- CrO6Zn3 in R3: MACE-MPA-0 (machine-learned potential) (remark: without LO-TO splitting) highest zone-center phonon 512 cm⁻¹
- Cr2MoVN4 in P3m1, P3m1 order with 4% unlike pairs: HSE06 (remark: doubtful: it includes the strain energy of another functional's geometry) formation energy -0.38 eV per atom
- CoNi5S8 in F-43m, +1.6% axial strain in the [110] direction: r2SCAN density of states within about 0.4 eV of the Fermi level 0.550 states/eV per atom, energy relative to the unstrained cell 1.633 meV/atom, uniaxial stress, positive in tension 2.336 GPa
- AlCr4Mo in F-43m, -0.75% axial strain in the [110] direction: r2SCAN density of states within about 0.2 eV of the Fermi level 0.546 states/eV per atom, energy relative to the unstrained cell 0.644 meV/atom, uniaxial stress, positive in tension -2.200 GPa
- C8H10N2O6 in P1, at 3 GPa: MS-B86bl theoretical band gap 2.35 eV
- Fe3Ni4Pt in C2/m, (010) in-plane biaxial strain of -3%: TM magnetic moment 1.42 μB per atom
- NaBa2O6At in Fm-3m, -3.6% uniaxial strain along [001], other dimensions held: r2SCAN energy relative to the unstrained cell 11.61 meV/atom, uniaxial stress, positive in tension -6.830 GPa
- Ga4O12ScY3 in Pm, in the unit cell of Y3ScAl4O12: r2SCAN bulk modulus 278 GPa
- AlPt in R-3m, in the unit cell of PtCu: r2SCAN elastic constant C13 167.7 GPa, elastic constant C33 404.9 GPa, elastic constant C44 69.49 GPa, Poisson's ratio (Hill average) 0.338, longitudinal speed of sound in a polycrystal 5.545 km/s, transverse speed of sound in a polycrystal 2.743 km/s
- CdMg2O4Zn in P3m1, (0001) in-plane biaxial strain of +1.2%: HSE06 theoretical smallest direct gap 2.252 eV, hole mass (harmonic mean over directions) 1.206 m_e
- IrNi7 in Fm-3m, -1.5% uniaxial strain along [001]: r2SCAN density of states within about 0.2 eV of the Fermi level 1.247 states/eV per atom, spin polarisation near the Fermi level -69.11 %, largest spin moment on one atom 0.883 μB
- LaO4Zn3 in Pm-3n: HSE12s volume 12.5 Å³ per atom